Simulation summary

interstitial H at the coincidence interface of NiAl(110) with bcc Ta(110), most stable interstitial site, one solute atom per 0.70 nm², matched at 2:3 surface cells, rotated by 0°, Ta strained by 0.1% and 0.1% | DFT (r2SCAN) (remark: not checked against measurements; an idealized interface, with no sites tried inside the Ta) | energy change on segregation from an interstitial site in bulk NiAl (negative if energetically favourable) -1.10 eV
C in an interstitial site of the Σ3 (111)[1-10] symmetrical tilt boundary in CsCl-structured NiAl, A = 0.57 nm² per solute | RPBE (remark: not checked against measurements) | ground-state-site segregation energy from an interstitial site in bulk NiAl (negative if energetically favourable) -1.14 eV
F interstitial at the coincidence-lattice interface between NiAl(110) and Ru(0001), 0.93 nm² of interface per solute atom, supercell with 8:15 surface cells, rotation angle 30°, in-plane strains in Ru of -0.2% and -2.2% | DFT (r2SCAN) (remark: not checked against measurements; an idealized interface, with no sites tried inside the Ru) | ground-state-site segregation energy from an interstitial site in bulk NiAl (negative if energetically favourable) -0.85 eV